Calculated properties

## α-cristobalite SiO2(101) surface with 4.9 single silanol groups per nm², band of the antisymmetric Si-O stretch of O bonded to two Si (one mode per cell) at the reacting site after the step O-H* + Si(nPr)(OMe)3 → O-Si(nPr)(OMe)2* + MeOH, lateral cell size 1.6 nm²
DFT-PBEsol results
remark: not checked against measurements; the product may have lower forms; rough, from few k-points
infrared intensity (per cell, summed over both in-plane directions): 19 km/mol

## vacant Si site on the Si/Ti-terminated (001) facet of TiSi (structure type FeB), lowest-energy termination, no surface reconstruction
r2SCAN + transition-state theory with r2SCAN vibrations results
remark: this method missed its lab check on pure metals' adatoms; may include the magnetism of the slab's underside; uses lower magnetic states in which it wasn't relaxed; this ideal face wouldn't be stable in equilibrium
log10 of the defect's own diffusion coefficient in cm²/s at 300 °C (along [010]): -19.7
log10 of the surface mass-transport diffusivity δD in cm³/s at 100 °C (along [010], stoichiometric crystal): -57.1
log10 of the surface mass-transport diffusivity δD in cm³/s at 300 °C (along [010], stoichiometric crystal): -40.1
log10 of the surface mass-transport diffusivity δD in cm³/s at 400 °C (along [010], stoichiometric crystal): -35.4